crystal  space group  case  functional  remark  phonon contribution to the basal-plane electrical resistivity at 300 K [μΩ·cm]  c-axis resistivity due to electron-phonon scattering at 300 K [μΩ·cm]  electron-phonon coupling parameter  electron mean free path at 300 K [nm]
tetragonal Al1 Ga3 Sr1  #107  -  r²SCAN  doubtful  15.93  52.73  0.353  11.63
W2Mo4C5Si  P3m1  -  r²SCAN  -  24.28  44.62  0.468  7.706
tetragonal Ge1 Si3 Ta1 W1  #99  -  r²SCAN  -  11.59  38.36  0.200  14.92
hexagonal Al1 N1 Ti1 V1  #187  -  r²SCAN  -  33.96  116.8  0.595  3.389
hexagonal TiAs (titanium arsenide)  #194  -  r²SCAN  -  33.54  46.35  0.191  6.680
PtPd2Zn  Pmmm  -  GGA-PBEsol  -  13.24  11.98  0.423  6.522
tetragonal Ir1 Ta1 Ti2  #131  -  r²SCAN  -  75.54  81.32  0.952  1.882
trigonal Hf1 Mo1 N2  #149  -  GGA-PBEsol  -  58.91  65.40  0.600  4.171
MgNb2Si2  P4/mbm  on the lattice of MgMo2Si2  GGA-PBEsol  -  47.59  15.14  0.456  5.488
tetragonal In1 Ta3  #123  +2.4% [001] uniaxial strain, lateral dimensions fixed  r²SCAN  -  24.13  63.98  0.366  5.899
WIr  I41/amd  -  GGA-PBEsol  -  20.87  14.89  0.626  4.185
tetragonal Au2 Ca1 Sc1 Ta1  #119  -  r²SCAN  doubtful  126.6  139.3  0.344  3.983